Relaxed structures from a DFT study of interstitial H near the interface of amorphous Al2O3 on monolayer MoS2

They can include metastable forms and reference structures, such as a clean host or a free molecule. Learned potentials proposed many of the starting structures, and made any amorphous part.

A periodic cell (Al60H9Mo16O94S32, charge -1), relaxed in HSE06+D3(BJ):
211
Lattice="12.6898 0 0 0 10.9897 0 0 0 19.6064" pbc="T T T"
H 6.324 5.178 0.372
S 5.404 4.609 1.239
S 6.789 1.734 1.52
S 8.439 4.515 1.515
S 0.466 7.242 1.548
S 3.612 7.232 1.525
S 6.835 7.276 1.522
S 9.991 7.267 1.54
S 5.22 9.995 1.536
S 8.399 10.001 1.541
S 0.451 1.772 1.65
S 3.626 1.802 1.595
S 9.992 1.759 1.55
S 2.081 4.458 1.625
S 11.595 4.505 1.558
S 2.056 9.994 1.573
S 11.541 9.998 1.577
Mo 6.802 3.618 2.996
Mo 5.244 6.306 3.005
Mo 2.054 0.826 3.124
Mo 5.204 0.826 3.083
Mo 8.386 0.846 3.065
Mo 11.549 0.83 3.118
Mo 9.99 3.6 3.083
Mo 2.043 6.323 3.095
Mo 8.405 6.339 3.061
Mo 11.565 6.342 3.083
Mo 0.445 9.068 3.091
Mo 3.654 9.053 3.073
Mo 6.813 9.086 3.075
Mo 9.97 9.085 3.1
Mo 3.589 3.543 3.249
Mo 0.448 3.607 3.157
S 6.796 1.784 4.58
S 9.953 1.769 4.614
S 5.248 4.508 4.584
S 8.365 4.5 4.586
S 11.534 4.542 4.635
S 0.459 7.245 4.629
S 3.665 7.216 4.594
S 6.795 7.23 4.586
S 9.97 7.248 4.62
S 2.053 9.946 4.599
S 5.225 9.981 4.616
S 8.377 10.013 4.621
S 11.557 9.984 4.642
S 0.451 1.743 4.663
S 3.643 1.681 4.678
S 2.013 4.539 4.701
H 2.032 10.673 6.601
H 8.359 6.941 6.771
H 8.891 1.611 6.94
H 3.197 2.281 7.341
O 11.405 3.461 7.309
O 2.242 2.604 7.398
O 2.23 10.892 7.523
O 11.664 6.494 7.74
O 8.533 6.868 7.718
O 10.563 9.088 7.719
O 12.3 0.618 7.841
O 9.358 1.538 7.773
O 4.731 2.041 7.814
O 0.731 8.851 7.905
Al 11.118 1.962 8.048
O 6.67 4.558 8.034
O 3.904 4.809 8.072
O 1.091 5.308 8.082
Al 12.035 4.789 8.172
Al 10.252 7.482 8.203
Al 1.277 1.316 8.271
Al 0.741 7.093 8.314
O 2.73 7.562 8.337
Al 11.994 9.849 8.253
Al 5.284 3.605 8.408
Al 2.278 4.077 8.418
O 4.573 9.906 8.426
Al 2.468 9.35 8.487
Al 7.136 6.076 8.614
O 5.632 7.144 8.589
Al 5.192 0.609 8.7
Al 3.981 6.424 8.761
O 6.852 1.083 9.158
O 0.492 2.735 9.259
Al 8.601 1.414 9.412
Al 5.516 8.735 9.367
O 2.29 1.095 9.719
O 10.689 1.911 9.792
O 11.588 4.699 9.895
O 10.119 7.14 9.904
O 0.216 7.263 10.022
O 12.038 9.926 10.05
O 2.706 3.798 10.105
O 5.295 3.408 10.207
O 9.323 10.97 10.171
O 7.599 6.191 10.322
O 6.864 9.343 10.262
O 2.137 9.641 10.254
O 4.853 0.553 10.501
O 3.743 6.165 10.522
Al 1.701 2.489 10.637
O 8.039 2.564 10.653
Al 11.825 3.045 10.675
Al 11.531 6.281 10.739
Al 11.08 0.254 10.788
Al 3.127 0.135 10.94
Al 6.234 1.924 10.853
O 4.624 8.585 10.879
Al 0.557 8.799 10.913
Al 4.044 4.466 11.111
Al 8.209 10.06 11.117
Al 8.96 7.099 11.318
O 12.496 1.186 11.391
Al 3.418 7.555 11.625
Al 5.618 9.957 11.733
O 0.581 3.301 11.827
Al 6.858 5.599 11.793
O 9.178 8.79 11.834
O 7.053 0.166 12.002
O 10.599 3.425 12.048
O 2.579 1.671 12.125
Al 8.864 3.106 12.074
O 10.235 6.138 12.088
O 1.756 7.903 12.124
O 5.337 4.974 12.309
O 12.566 5.691 12.265
O 12.061 8.426 12.343
O 3.899 10.358 12.412
O 10.575 10.804 12.505
O 5.879 2.277 12.614
O 2.903 4.377 12.626
O 7.724 4.3 12.674
O 7.766 6.774 12.745
Al 0.698 1.611 12.87
Al 10.551 9.103 13.038
Al 1.024 4.451 13.104
Al 10.968 4.867 13.074
Al 0.454 7.157 13.129
O 8.812 1.79 13.208
O 6.208 9.02 13.162
O 4.015 7.14 13.301
Al 7.083 1.24 13.608
Al 3.193 2.708 13.612
O 1.362 0.05 13.686
Al 10.316 1.05 13.7
Al 6.09 3.802 13.686
Al 3.102 10.831 13.841
Al 3.414 5.593 13.992
O 11.992 1.553 14.093
O 1.474 2.865 14.133
Al 8.141 5.685 14.087
O 1.58 5.884 14.127
Al 4.909 8.413 14.142
O 12.199 4.341 14.315
O 9.657 4.742 14.295
O 4.34 3.87 14.48
O 9.456 8.636 14.458
O 3.709 1.286 14.638
O 12.094 7.14 14.663
Al 7.492 9.14 14.739
O 6.873 2.602 14.81
O 6.58 5.232 14.787
O 6.948 10.895 14.786
O 3.656 9.51 14.894
O 11.694 9.754 14.886
Al 0.252 10.951 15.044
O 9.777 0.435 15.209
Al 12.596 2.824 15.391
O 6.027 8.249 15.472
Al 0.053 5.635 15.669
O 8.497 6.53 15.693
Al 10.145 7.12 15.74
O 3.668 5.871 15.776
Al 9.915 4.334 16.028
Al 12.545 8.377 15.968
Al 10.036 9.796 16.005
O 1.168 9.607 16.077
O 0.522 1.274 16.229
O 10.808 2.81 16.24
Al 4.409 4.329 16.252
Al 4.082 1.421 16.385
O 11.012 5.662 16.389
O 8.25 9.617 16.404
O 0.681 4.108 16.482
Al 2.879 9.524 16.473
Al 7.07 0.011 16.625
Al 7.021 2.738 16.571
Al 7.105 5.489 16.559
O 0.972 6.994 16.604
Al 9.854 1.385 16.68
O 10.903 8.344 16.744
O 3.356 2.992 16.797
O 8.339 4.112 16.765
O 5.736 1.302 16.852
O 5.91 4.077 17.029
O 8.16 1.427 17.128
Al 2.651 6.612 17.069
O 3.006 0.189 17.17
Al 5.577 8.067 17.16
O 3.645 8.136 17.272
O 10.575 10.972 17.464
Al 1.983 3.807 17.613
O 6.33 6.636 17.629
Al 1.368 0.787 17.667
O 5.959 9.765 17.677
H 11.342 10.819 18.043
O 2.686 5.269 18.136
O 1.532 2.351 18.548
H 5.548 10.148 18.457
O 0.36 10.735 18.573
H 0.632 10.246 19.348
H 1.08 2.346 19.412

A periodic cell (Al60H9Mo16O94S32, charge -1), relaxed in HSE06+D3(BJ):
211
Lattice="12.6898 0 0 0 10.9897 0 0 0 19.6064" pbc="T T T"
H 5.207 3.23 0.43
S 5.2 4.324 1.291
S 3.614 1.738 1.552
S 6.796 1.734 1.552
S 0.42 1.792 1.625
S 9.957 1.775 1.569
S 11.552 4.539 1.56
S 2.012 4.551 1.575
S 8.38 4.554 1.55
S 3.673 7.242 1.621
S 0.453 7.284 1.566
S 6.734 7.25 1.639
S 9.941 7.291 1.58
S 2.043 9.999 1.596
S 5.212 9.988 1.597
S 8.364 10 1.589
S 11.513 10.019 1.597
Mo 3.643 3.598 3.038
Mo 6.764 3.597 3.034
Mo 5.202 0.849 3.102
Mo 2.029 0.865 3.109
Mo 8.375 0.854 3.109
Mo 11.533 0.862 3.124
Mo 0.44 3.632 3.123
Mo 9.958 3.622 3.09
Mo 2.036 6.38 3.119
Mo 8.369 6.365 3.121
Mo 11.548 6.373 3.095
Mo 0.424 9.103 3.114
Mo 3.622 9.094 3.141
Mo 9.951 9.11 3.136
Mo 6.798 9.108 3.156
Mo 5.193 6.403 3.277
S 3.625 1.798 4.612
S 6.781 1.801 4.622
S 9.951 1.803 4.632
S 2.059 4.531 4.625
S 5.203 4.485 4.62
S 8.353 4.511 4.617
S 11.535 4.559 4.622
S 0.435 7.274 4.647
S 9.969 7.267 4.65
S 2.011 10.021 4.621
S 0.442 1.794 4.651
S 3.567 7.3 4.72
S 6.837 7.293 4.722
S 5.201 10.037 4.672
S 8.381 10.041 4.68
S 11.543 10.025 4.664
H 2.019 10.665 6.613
H 8.32 7.035 6.793
H 8.899 1.619 6.942
H 3.204 2.281 7.339
O 11.413 3.459 7.308
O 2.248 2.602 7.396
O 2.238 10.89 7.529
O 11.669 6.494 7.739
O 8.53 6.889 7.725
O 10.572 9.088 7.719
O 12.31 0.618 7.839
O 9.366 1.536 7.774
O 4.735 2.037 7.813
O 0.741 8.851 7.904
Al 11.127 1.961 8.048
O 6.673 4.56 8.027
O 3.907 4.806 8.072
O 1.097 5.306 8.074
Al 12.04 4.79 8.169
Al 10.256 7.483 8.201
Al 1.287 1.315 8.274
Al 0.75 7.092 8.313
O 2.734 7.559 8.346
Al 12.004 9.848 8.252
Al 5.288 3.604 8.402
Al 2.281 4.074 8.419
O 4.575 9.902 8.428
Al 2.479 9.349 8.491
Al 7.141 6.076 8.613
O 5.636 7.141 8.589
Al 5.197 0.606 8.699
Al 3.986 6.42 8.763
O 6.858 1.079 9.154
O 0.503 2.734 9.259
Al 8.606 1.409 9.41
Al 5.521 8.732 9.367
O 2.301 1.095 9.721
O 10.701 1.907 9.792
O 11.598 4.696 9.893
O 10.127 7.134 9.902
O 0.225 7.26 10.021
O 12.047 9.923 10.048
O 2.713 3.797 10.106
O 5.303 3.406 10.203
O 9.331 10.967 10.17
O 7.606 6.183 10.321
O 6.871 9.34 10.259
O 2.144 9.641 10.257
O 4.861 0.55 10.501
O 3.752 6.161 10.524
Al 1.71 2.486 10.639
O 8.046 2.56 10.65
Al 11.834 3.043 10.673
Al 11.54 6.278 10.737
Al 11.09 0.251 10.787
Al 6.24 1.922 10.849
Al 3.136 0.133 10.941
O 4.631 8.581 10.879
Al 0.565 8.796 10.913
Al 4.053 4.462 11.11
Al 8.217 10.055 11.114
Al 8.968 7.093 11.316
O 12.508 1.18 11.39
Al 3.427 7.551 11.626
Al 5.627 9.953 11.733
O 0.589 3.297 11.827
Al 6.866 5.594 11.792
O 9.185 8.784 11.83
O 7.063 0.16 12.001
O 10.607 3.422 12.045
O 2.588 1.667 12.126
Al 8.872 3.101 12.072
O 10.244 6.134 12.086
O 1.764 7.899 12.124
O 5.345 4.969 12.309
O 12.575 5.687 12.263
O 12.069 8.421 12.341
O 3.909 10.355 12.412
O 10.584 10.799 12.503
O 5.888 2.272 12.611
O 2.911 4.372 12.626
O 7.732 4.294 12.672
O 7.775 6.768 12.745
Al 0.707 1.605 12.87
Al 10.557 9.097 13.033
Al 1.032 4.447 13.103
Al 10.977 4.862 13.072
Al 0.463 7.153 13.128
O 8.821 1.785 13.205
O 6.217 9.014 13.159
O 4.023 7.135 13.3
Al 7.092 1.234 13.604
Al 3.202 2.703 13.612
O 1.371 0.045 13.686
Al 10.325 1.044 13.698
Al 6.099 3.796 13.685
Al 3.111 10.825 13.841
Al 3.424 5.588 13.99
O 12 1.548 14.091
O 1.483 2.86 14.133
Al 8.149 5.679 14.087
O 1.589 5.879 14.126
Al 4.918 8.409 14.141
O 12.208 4.336 14.312
O 9.666 4.734 14.291
O 4.349 3.864 14.479
O 9.467 8.631 14.455
O 3.719 1.28 14.636
O 12.105 7.137 14.662
Al 7.5 9.135 14.737
O 6.881 2.594 14.808
O 6.589 5.224 14.787
O 6.958 10.89 14.784
O 3.663 9.504 14.892
O 11.704 9.749 14.888
Al 0.261 10.947 15.044
O 9.786 0.43 15.207
Al 12.603 2.819 15.389
O 6.035 8.249 15.47
Al 0.064 5.631 15.665
O 8.508 6.522 15.69
Al 10.155 7.115 15.739
O 3.679 5.866 15.774
Al 9.924 4.33 16.025
Al 12.555 8.373 15.969
Al 10.046 9.791 16.002
O 1.177 9.605 16.082
O 0.53 1.27 16.229
O 10.818 2.805 16.238
Al 4.421 4.325 16.251
Al 4.093 1.414 16.381
O 11.023 5.656 16.385
O 8.261 9.611 16.401
O 0.689 4.103 16.479
Al 2.889 9.517 16.473
Al 7.08 0.004 16.624
Al 7.033 2.731 16.567
Al 7.115 5.481 16.562
O 0.983 6.988 16.603
Al 9.863 1.38 16.678
O 10.912 8.339 16.743
O 3.369 2.985 16.794
O 8.35 4.104 16.761
O 5.747 1.294 16.852
O 5.919 4.066 17.029
O 8.169 1.42 17.127
Al 2.664 6.606 17.068
O 3.018 0.183 17.169
Al 5.589 8.061 17.16
O 3.655 8.131 17.271
O 10.585 10.967 17.462
Al 1.992 3.799 17.602
O 6.34 6.631 17.619
Al 1.379 0.779 17.664
O 5.971 9.759 17.678
H 11.348 10.813 18.045
O 2.701 5.257 18.129
O 1.55 2.345 18.545
H 5.556 10.144 18.454
O 0.371 10.738 18.583
H 1.062 2.346 19.39
H 0.648 10.247 19.355

A periodic cell (Al60H8Mo16O94S32), relaxed in r2SCAN+rVV10:
210
Lattice="12.6898 0 0 0 10.9897 0 0 0 19.6064" pbc="T T T"
S 3.671 1.599 1.524
S 6.839 1.6 1.529
S 10.007 1.599 1.535
S 2.076 4.348 1.537
S 5.254 4.344 1.526
S 8.423 4.347 1.527
S 11.601 4.349 1.52
S 0.495 7.098 1.506
S 3.681 7.086 1.514
S 6.839 7.091 1.531
S 9.999 7.104 1.524
S 2.099 9.836 1.532
S 5.264 9.838 1.521
S 8.423 9.841 1.531
S 11.567 9.842 1.54
S 0.465 1.605 1.6
Mo 2.089 0.684 3.085
Mo 5.253 0.682 3.084
Mo 8.42 0.682 3.09
Mo 11.581 0.674 3.106
Mo 3.668 3.43 3.087
Mo 6.838 3.43 3.089
Mo 10.014 3.44 3.085
Mo 0.49 3.452 3.11
Mo 2.086 6.188 3.072
Mo 5.254 6.171 3.088
Mo 8.425 6.176 3.085
Mo 11.598 6.187 3.067
Mo 0.483 8.924 3.068
Mo 3.684 8.911 3.076
Mo 6.843 8.925 3.089
Mo 10.003 8.928 3.1
S 3.669 1.595 4.638
S 6.834 1.599 4.649
S 10.004 1.609 4.646
S 5.251 4.341 4.65
S 8.427 4.345 4.649
S 2.088 4.371 4.644
S 11.593 4.38 4.63
S 0.495 7.098 4.629
S 3.669 7.089 4.642
S 6.84 7.091 4.648
S 10.013 7.092 4.642
S 2.08 9.816 4.601
S 5.254 9.84 4.643
S 0.493 1.602 4.655
S 8.42 9.844 4.657
S 11.601 9.831 4.653
H 1.851 10.731 6.564
H 8.332 6.975 6.879
H 8.964 2.091 7.098
H 3.144 2.425 7.306
O 2.178 0.012 7.434
O 2.176 2.738 7.355
O 11.284 3.609 7.373
O 10.479 9.243 7.677
O 12.274 0.728 7.835
O 4.672 2.152 7.774
O 11.569 6.679 7.764
O 8.494 6.964 7.835
O 0.693 8.963 7.836
O 9.384 1.714 7.878
O 1.006 5.425 8.041
O 6.639 4.647 8.148
O 3.835 4.887 8.095
Al 1.26 1.414 8.219
Al 11.172 2.108 8.19
Al 11.931 4.983 8.155
Al 11.945 9.954 8.215
Al 0.719 7.222 8.305
O 2.686 7.652 8.335
Al 10.178 7.673 8.282
O 4.476 10.012 8.326
Al 5.221 3.695 8.44
Al 2.18 4.179 8.441
Al 2.455 9.466 8.437
O 5.585 7.213 8.552
Al 5.105 0.713 8.67
Al 7.088 6.18 8.728
Al 3.931 6.503 8.789
O 6.775 1.189 9.145
O 0.406 2.849 9.231
Al 5.444 8.834 9.243
Al 8.512 1.494 9.429
O 2.302 1.224 9.633
O 11.498 4.939 9.891
O 10.801 1.983 9.956
O 0.214 7.374 10.017
O 10.067 7.445 10.029
O 11.957 9.939 10.002
O 2.579 3.895 10.136
O 6.792 9.482 10.094
O 9.307 0.086 10.186
O 5.196 3.438 10.233
O 2.065 9.768 10.191
O 4.763 0.592 10.473
O 7.538 6.378 10.458
Al 1.6 2.512 10.633
O 3.746 6.217 10.551
O 7.992 2.656 10.673
Al 11.745 3.347 10.666
O 4.518 8.677 10.725
Al 11.172 0.317 10.831
Al 11.502 6.511 10.815
Al 3.003 0.239 10.938
Al 6.175 1.985 10.888
Al 0.563 8.919 10.894
Al 8.081 10.205 11.018
Al 3.979 4.506 11.137
O 0.102 0.926 11.407
Al 8.91 7.289 11.424
Al 3.449 7.631 11.645
Al 5.446 10.085 11.582
O 0.463 3.289 11.836
O 6.931 0.3 11.896
Al 6.802 5.739 11.924
O 10.546 3.608 12.027
O 2.569 1.747 12.096
Al 8.836 3.197 12.092
O 1.776 7.986 12.122
O 8.73 8.979 12.1
O 10.192 6.314 12.182
O 12.55 5.741 12.264
O 12.069 8.427 12.317
O 5.306 5.02 12.375
O 3.786 10.387 12.364
O 10.626 10.809 12.525
O 2.891 4.388 12.648
O 5.844 2.354 12.654
O 7.745 4.438 12.71
Al 0.763 1.556 12.897
O 6.029 9.057 12.909
O 7.718 6.929 12.954
Al 1.026 4.444 13.105
Al 10.966 4.976 13.111
Al 0.52 7.175 13.132
O 8.84 1.826 13.184
O 4.056 7.181 13.299
Al 10.844 9.23 13.317
Al 7.101 1.24 13.582
Al 3.232 2.721 13.633
Al 10.313 1.052 13.731
O 1.45 0.047 13.773
Al 6.057 3.833 13.779
Al 7.653 8.85 13.774
Al 3.176 10.757 13.906
Al 3.467 5.626 14.023
O 12.006 1.549 14.082
O 1.49 2.854 14.136
O 1.6 5.904 14.125
Al 8.177 5.693 14.184
Al 5.037 8.372 14.204
O 12.221 4.354 14.31
O 9.687 4.743 14.343
O 9.57 8.612 14.488
O 3.788 1.266 14.601
O 4.314 3.927 14.572
O 7.224 10.747 14.6
O 12.101 7.135 14.67
O 6.904 2.584 14.815
O 11.797 9.721 14.828
O 6.64 5.214 14.878
O 3.792 9.462 14.984
O 6.533 8.147 15.105
Al 0.331 10.928 15.1
O 9.841 0.354 15.241
Al 12.613 2.801 15.38
Al 0.093 5.589 15.679
Al 10.288 7.092 15.715
O 3.766 6.041 15.765
O 8.627 6.529 15.758
Al 12.651 8.322 16.024
Al 9.947 4.323 16.079
O 1.206 9.611 16.124
Al 10.043 9.743 16.108
O 10.839 2.787 16.235
O 0.535 1.267 16.263
Al 4.138 1.389 16.352
O 11.082 5.623 16.427
Al 7.141 10.939 16.438
O 0.705 4.065 16.492
Al 4.308 4.442 16.466
Al 7.023 2.697 16.587
O 0.964 6.896 16.634
Al 2.953 9.486 16.574
Al 9.905 1.359 16.694
Al 7.154 5.406 16.655
O 8.365 9.511 16.732
O 5.804 1.251 16.762
O 3.376 2.907 16.788
O 8.373 4.048 16.812
Al 7.09 8.226 16.791
O 11.005 8.336 16.764
O 8.198 1.371 17.063
O 5.903 4.085 17.086
Al 2.69 6.663 17.097
O 3.057 0.193 17.168
O 5.987 9.646 17.224
O 10.659 10.966 17.496
Al 2.011 3.707 17.577
O 6.79 6.777 17.639
O 3.226 8.199 17.624
Al 1.425 0.743 17.673
O 2.957 5.117 17.917
H 5.541 9.763 18.067
H 11.428 10.823 18.082
O 1.554 2.309 18.576
O 0.441 10.74 18.683
H 0.706 9.858 18.95
H 1.024 2.306 19.397
